* O₂ on an Au monolayer on Nb(110) under +6.3% strain with 1/4 ML of preadsorbed O: PET-MAD (a learned potential) O₂ dissociation activation energy Ea 0.00 eV, dissociative chemisorption energy ΔE_diss of O₂ -7.32 eV